First-principles data

formula & symmetry & case & theory & remark & result \\
\hline
model native oxide of Mo: a-MoO$_{3}$, 4.1 OH nm⁻² & - & MoCl5 adsorbed on a full inhibitor layer of butanethiol (bound by BuSH + OH* → C4H9S* + H2O; 4.1 per nm²), less one molecule per cell,, 1.46 nm² surface unit cell & rev-vdW-DF2//r2SCAN+rVV10 & not checked against measurements; one patch of a glass that a learned potential made & energy change on adsorption of the intact molecule (negative if bound) -0.79 eV \\
wurtzite GaN & - & defect pair of a P dopant on a N site and interstitial H (P$_\text{N}$–H$_\text{i}$), charge +1, Cs symmetry, local vibrational mode: the 2nd highest of 6 found about its light atoms, a bend or wag of H across its bond to N & r2SCAN & the structure may be metastable in r2SCAN & KE(defect H)/KE(mode) 0.94; fraction of the mode's kinetic energy on one N atom 1.02 Å from the defect H atom 0.05; vibration angle of the defect's H atom with respect to the c-axis 71 degrees \\
surface step CCHCHCHCHCC* + O* → CCHCHCCHCC* + OH* on the (110) face of molybdenum & - & - & optB88-vdW//rev-vdW-DF2 & not checked against measurements & reaction energy for separately adsorbed reactants and products 0.84 eV \\
TiN(111) surface with a full O monolayer at bulk-continuation N sites, one in three O present as O-H & - & MoCl5 adsorbed on a full inhibitor layer of trimethoxy(propyl)silane (bound by Si(nPr)(OMe)3 + H* → SiC5H13O2* + CH4O; 1.8 per nm²), 1.62 nm² surface unit cell, gas-phase pressure of 10 Pa & transition-state theory on r2SCAN+rVV10 & not checked against measurements; each molecule is taken to wait as the bound ion; the adsorbed precursor is ionized, so this holds only at about one per cell; with estimated vibrations & log10(equilibrium coverage) of the molecularly adsorbed species at 400 °C, as a fraction of sites and with reactions neglected 0.0 \\
the reaction 2 RuCl4(g) + 7/3 Si3H8(g) → Ru2Si3(s) + 4 SiCl2(g) + 28/3 H2(g) & - & - & ωB97M-V with measured sublimation enthalpies and rev-vdW-DF2's formation energy of the solid & this method missed its lab check & ΔH_298K for the reaction -10.79 eV \\
α-Al2O3 & R-3c & As on Al's site, charge -3, spin 1/2, about C1 symmetry, nucleus: As with 2 O at 1.99 to 2.01 Å, part of the defect and with the most spin & DD-PBE0 on HSE06 geometries & this charge is never the stable one; the isotropic part lacks core polarization & ⁷⁵As isotropic hyperfine coupling constant a$_{iso}$ -136 MHz; b(⁷⁵As) (anisotropic hf term, A∥ = a + 2b) 249 MHz \\
amorphous 1:1:4 indium-gallium-zinc oxide & - & O atom (bonded to 1 In and 3 Zn; 3.25 Å from the defect) at an O vacancy holding one H (charge +1; as H on metal; the missing O was bonded to 4 Zn; nearest metals Zn at 1.9 Å, Zn at 2.1 Å, Zn at 2.4 Å, Zn at 2.8 Å and Zn at 2.9 Å) & HSE06 on r2SCAN geometries & such values missed their lab check; a learned potential made the glass & ¹⁷O NMR quadrupolar coupling parameter C_Q -2.03 MHz \\
amorphous phase of InGaZnO$_{4}$ (3 K/ps quench) & - & Ga atom (bonded to 4 O; 2.54 Å from the defect) at interstitial H (charge -1; as a hydroxyl; nearest metals Zn at 2.4 Å, Ga at 2.5 Å, In at 2.6 Å, In at 2.7 Å and Zn at 3.0 Å) & r2SCAN & such values missed their lab check; a learned potential made the glass; it may ionize in a larger cell; metals trap two of the electrons, and in HSE06 such forms are almost never as stable as charge +1; includes a lasting rearrangement of the glass & C_Q(⁷¹Ga) 19.9 MHz; asymmetry parameter of the nuclear quadrupole interaction 0.64 \\
Li$_{3}$Al$_{2}$ & R$\bar{3}$m, No. 166 & structure optimized with r2SCAN & LAK + Boltzmann transport with a constant mean free path & the same calculation in r2SCAN missed its lab check & ordinary R$_{H}$ at 295 K (H ∥ a, low-field limit, negative if electron-like) 2.44 ×10⁻¹⁰ m³/C; ordinary Hall coefficient R$_{0}$ in the low-field limit (T = 295 K, H ∥ c, negative for electrons) 6.89 ×10⁻¹⁰ m³/C; ordinary ⟨R$_{H}$⟩ (295 K, B → 0, orientation average) 3.92 ×10⁻¹⁰ m³/C \\
trigonal Te & - & substitutional Sn dopant (Sn$_\text{Te}$) & DD-RSH-CAM & a further charge may be stable; this method missed its lab check & highest stable charge state 0.00 e; minimum stable charge state -2 e \\
gas-phase abstraction Pt(CH3)2(cod) + Cl → Pt(cyclo[CH2CH2CHCHCH2CHCHCH])(CH3)2 + HCl & - & cod: 1,5-cyclooctadiene & r2SCAN-D4//ωB97X-D3(BJ) & the same calculation in ωB97M-V missed its lab check on transition metals' reaction enthalpies & molar reaction enthalpy Δ$_{r}$H at T = 298 K -77.4 kJ mol⁻¹ \\
amorphous 1:1:2 indium-gallium-zinc oxide & - & O atom (bonded to 2 Ga and 1 Zn; 2.88 Å from the defect) at interstitial H (charge -1; as a hydroxyl; nearest metals Zn at 2.4 Å, Zn at 2.5 Å, Zn at 2.6 Å, In at 2.8 Å and Zn at 3.1 Å) & r2SCAN & not checked against measurements; a learned potential made the glass; it may ionize in a larger cell; metals trap two of the electrons, and in HSE06 such forms are almost never as stable as charge +1; without the cell's charged background, about 0.2 eV higher per unit of positive charge; with the core hole its sign may differ & O 1s XPS binding energy shift (initial-state approximation) referenced to the mean of all O sites in the defect-free film -0.27 eV; initial-state contribution to the O 1s binding energy shift, referenced to the same atom with no defect present -0.20 eV \\
zincblende GaAs & - & defect pair of a Cu dopant on a Ga site and an As vacancy defect (Cu$_\text{Ga}$–Vac$_\text{As}$), lowest-energy configuration for each charge state & DD-r2SCAN & - & lowest eigenvalue of the elastic dipole tensor in charge state +1, with the Fermi level at the VBM (positive for lattice expansion) 2.5 eV; intermediate principal value of the force dipole tensor (elastic dipole, positive for dilation of the crystal) in the +1 charge state, E$_{F}$ at the valence band top 7.9 eV; largest principal value of the elastic dipole tensor in charge state +1 with the Fermi level at the VBM (positive for lattice expansion) 7.9 eV \\
Si(001)-(2×1) with all other surface sites capped by H & - & reaction GeH4(g) → GeH3* + H* (dissociative adsorption) at the two atoms of one dimer (bare Ge and bare Ge), surface cell area 2.36 nm² & transition-state theory on ωB97M-V//r2SCAN+rVV10 & r2SCAN+rVV10 missed its lab check on barriers & log10 of the rate in s⁻¹ per unoccupied site for gas-phase reactant at 1 Torr crossing the barrier at 400 °C 0.0; log10 of the rate in s⁻¹ per unoccupied site for gas-phase reactant at 1 Torr crossing the barrier at 600 °C 0.7; log10 of the rate in s⁻¹ per unoccupied site for gas-phase reactant at 1 Torr crossing the barrier at 800 °C 1.3; log10 of the rate in s⁻¹ per unoccupied site for gas-phase reactant at 1 Torr crossing the barrier at 1000 °C 1.7; log10(k/s⁻¹) from the adsorbed state at 400 °C 6.7; log10(k/s⁻¹) from the adsorbed state at 600 °C 8.0 \\
gaseous MoMeF4 & - & name: tetrafluoro(methyl)molybdenum & binary-encounter-Bethe (BEB) theory on Hartree-Fock orbitals with an ωB97M-V threshold & not checked against measurements; Hartree-Fock's electronic state may differ from DFT's & total cross section for ionization by electron impact at 70 eV 9.08 Å²; total cross section for ionization by electron impact at 100 eV 9.74 Å²; total cross section for ionization by electron impact at 200 eV 8.89 Å²; total cross section for ionization by electron impact at 500 eV 5.84 Å²; total cross section for ionization by electron impact at 1000 eV 3.71 Å² \\
Sc–O hydrolysis (cluster: Sc(OH)F(H$_{2}$O)-OSc(OH)$_{2}$(H$_{2}$O), model for: Sc$_{2}$O$_{3}$, reagent and solvent: water) & - & hydrolysis pathway, in pure water, 3 extra water molecules treated explicitly & r2SCAN-D4/SMD//B3LYP-D4 & this method missed its lab check; the metal has fewer neighbors than in many solids, so may react far more easily than its film; the metal may hold too few waters; ωB97M-V's barriers on metals are below measured ones; forms with a further bridge, which can be much lower, were left out & largest free energy barrier at 25 °C measured from the reactants or any preceding minimum 38.8 kJ mol⁻¹; log10 of the reaction rate per bond in 1/s from the Eyring equation for pure water at 25 °C 6.0 \\
beta-Si$_{3}$N$_{4}$ & - & interstitial N (N$_\text{i}$), overall spin moment 1 μB when the defect charge is 0, 0 μB when it is -1, metastable arrangement when it is -1 & DD-r2SCAN & - & acceptor ionization energy (0/-) 3.45 eV; trap depth E$_{c}$ − E$_{t}$ (0/-) 3.50 eV \\
oxygen vacancy (V_O) in amorphous indium gallium zinc oxide with In:Ga:Zn = 1:3:6 & - & 154-atom supercell, sample 3 & HISS + transition-state theory with r2SCAN prefactors & a learned potential made the glass; not checked against measurements; the highest saddle's energy is only estimated & log10 diffusion coefficient (cm²/s) of the defect with charge +2 at T = 100 °C -23.1; log10 diffusion coefficient (cm²/s) of the defect with charge +2 at T = 200 °C -18.5; log10 diffusion coefficient (cm²/s) of the defect with charge +2 at T = 300 °C -15.6; log10 diffusion coefficient (cm²/s) of the defect with charge +2 at T = 400 °C -13.5 \\
MgO & Fm$\bar{3}$m, No. 225 & interstitial Co (Co$_\text{i}$) & r2SCAN with HSE06 band edges & a lower state may be missing; less sure for a partly filled d or f shell; the host's gap may be too narrow & trap level E$_{t}$ − E$_{v}$ (2+/+) 2.60 eV; trap depth E$_{c}$ − E$_{t}$ (2+/+) 3.94 eV; trap level E$_{t}$ − E$_{v}$ (+/0) 4.95 eV; donor ionization energy (+/0) 1.59 eV; acceptor ionization energy (0/-) 6.26 eV; trap depth E$_{c}$ − E$_{t}$ (0/-) 0.28 eV \\
methylated amorphous SiO$_{2}$ with 2.8 Si-CH$_{3}$/nm² and 1.4 OH/nm² (model of SiOCH) & - & reaction O-H* + SiH3Me → O-SiH2Me* + H2 (SiH3Me = methylsilane), 1.45 nm² surface unit cell & optB88-vdW//r2SCAN+rVV10 & not checked against measurements; one patch of a glass that a learned potential made; the slab may have a lower form & reaction energy from the separated reactants to the adsorbed products -1.34 eV; E(separated products) − E(separated reactants) -1.27 eV; byproduct desorption energy, E$_{des}$ 0.07 eV \\
MgO/BeO superlattice (rock salt, (111) orientation) & - & cation planes per layer: 3/1, stress: 0, space group: C2/m, axes: pseudocubic, a ≤ b ≤ c & PBEsol & the same calculation in r2SCAN+rVV10 missed its lab check; the rock-salt cell is probably only metastable & frequency of the a-polarised soft phonon 383 1/cm; soft phonon frequency for polarization along b 167 1/cm; soft-mode frequency along the c axis 167 1/cm; soft-mode fraction of the ionic dielectric tensor component ε$_{ion}$,aa 0.12; fractional soft-mode contribution to ε$_{ion}$ along b 0.10; soft-mode fraction of the ionic dielectric constant along c 0.10 \\
substitutional N on the O site in amorphous In-Zn-O (In:Zn = 1:2) & - & fourfold O site in the pristine host with Zn at 1.96 Å and In at 2.22, 2.23 and 2.26 Å, E$_{F}$ = E$_{C}$, ½N$_{2}$ and ½O$_{2}$ as references & HSE06 (relaxed in HSE06) & a learned potential made the glass; not checked against measurements, and a related check on crystals missed; one site in one model & E$_{form}$, charge state +1 5.68 eV; E$_{form}$, charge state 0 4.82 eV; E$_{form}$, charge state -1 3.92 eV \\
pristine Si(001)(2×1) & - & band of the antisymmetric Sn-H stretch of SnH3 bonded to Si (one mode per cell) at the reacting site after the step SnH4(g) → SnH3* + H* (at the two atoms of one dimer (bare Si and bare Si)), 2.4 nm² supercell & rev-vdW-DF2 & the product may have lower forms & d$_{avg}$ of the bonds involved in the stretching mode 1.723 Å \\
cubic CdS & F$\bar{4}$3m, No. 216 & Li dopant on a Cd site (Li$_\text{Cd}$), chemical potentials referenced to the elemental phases & r2SCAN with HSE06 band edges & not checked against measurements & defect formation energy at mid-gap -0.15 eV; favored charge state for the Fermi level at the gap center -1 e \\
dissociation of adsorbed C$_{2}$H$_{6}$ into adsorbed C$_{2}$H$_{5}$ and H on the Co/Si-terminated CoSi(100) surface & - & - & optB88-vdW//rev-vdW-DF2 & the same calculation in rev-vdW-DF2 missed its lab check & transition-state energy relative to the adsorbed reactant 0.76 eV; transition-state energy relative to the gas-phase reactant 0.36 eV \\
isolated Sb atom on free-standing monolayer 1H-MoS$_{2}$ containing a tilt grain boundary of misorientation angle 21.8° made of 5- and 7-membered rings with S-S homoelemental bonds & - & - & r2SCAN+rVV10 & this method missed its lab check & E$_{b}$ at the lowest-energy site, relative to the free atom (positive = bound) 0.85 eV; transition-state energy for penetration relative to the free atom 0.57 eV; formation energy at the most stable site, referenced to bulk Sb 1.94 eV; ΔE$_{TS}$ for passing through the sheet (ref. bulk Sb) 3.37 eV; energy relative to an adatom on the pristine sheet at its deepest site -0.57 eV; energy at the through-sheet saddle point with respect to an adatom on the defect-free sheet 0.85 eV \\
dimerized Ge(100)-(2×1) slab with one Ge–OH and one Ge–H bond per dimer (all Ge–OH on the same side of the row) & - & band of the antisymmetric Hf-Cl stretch of Cl bonded to Hf (one mode per cell) at the reacting site after the step O-H* + HfCl4 → O-HfCl3* + HCl, 1.3 nm² supercell & PBEsol & the product may have lower forms & harmonic frequency 326 1/cm \\
rock-salt MgO supercell with 2 of its 16 Mg atoms replaced by Be & - & one quasi-random cell, (111) film clamped to the lattice of VN, space group P1, pseudocubic axes a ≤ b ≤ c & PBEsol & the same calculation in PBEsol on the r2SCAN+rVV10 structure missed its lab check & optical dielectric constant along the a axis 3.18; relative permittivity at optical frequencies for E ∥ b 3.18; ε$_{∞}$ along c 3.19 \\
O vacancy in the vicinity of the a-SiO$_{2}$/a-Al$_{2}$O$_{3}$ interface & - & 2.6 Å deep in amorphous Al$_{2}$O$_{3}$ measured from interface 1, site bonded to 3 Al atoms, Fermi level at its own VBM, O$_{2}$ molecules as reservoir & r2SCAN & one site in one model; not checked against measurements & E$_{form}$(q = +1) 2.99 eV; E$_{form}$(q = 0) 6.10 eV; E$_{form}$(q = -1) 11.15 eV \\
amorphous In-Zn mixed oxide with a molar In-to-Zn ratio of 5:1 & - & In atom (bonded to 6 O; 2.63 Å from the defect) at interstitial H (charge +1; as a hydroxyl; nearest metals In at 2.4 Å, In at 2.5 Å, In at 2.6 Å, In at 2.8 Å and In at 3.3 Å) & HSE06 on r2SCAN geometries & such values missed their lab check, which had only other elements; a learned potential made the glass & ¹¹⁵In quadrupolar coupling constant C_Q 311 MHz \\
substrate-free ZrO$_{2}$ film 5 cation layers thick, cut parallel to the (101) plane of the tetragonal P42/nmc crystal & - & indices referred to a 3.6 × 3.6 × 5.2 Å cell, 4 O adsorbed as peroxide per 45 Å² surface cell on each side & r2SCAN on r2SCAN+rVV10 geometries & not checked against measurements & surface energy per unit area (mean of both faces, relative to the crystal and free O2 at 0 K) 2.0 J/m2; formation energy relative to monoclinic P21/c bulk and gas-phase O$_{2}$ at 0 K 653.5 meV per cation; parent-crystal ΔE vs. bulk monoclinic (P21/c) 79.8 meV per cation; adsorption energy per O atom as peroxide, relative to the bare film and O$_{2}$ (negative if favorable) 0.555 eV; absolute electrostatic potential energy difference between the vacuum regions on either side of the slab 0.15 eV \\
vacancy-compensated Be-doped HfO$_{2}$ in the antipolar Pbca structure, 6.25% Be on cation sites, 3.12% V_O on O sites & - & zero stress, one Hf$_{30}$Be$_{2}$O$_{62}$ special quasirandom structure (SQS) & PBEsol & not checked against measurements & shortest lattice parameter of the pseudocubic cell 5.008 Å; intermediate pseudocubic lattice parameter 5.064 Å; longest edge of the pseudocubic cell 5.188 Å \\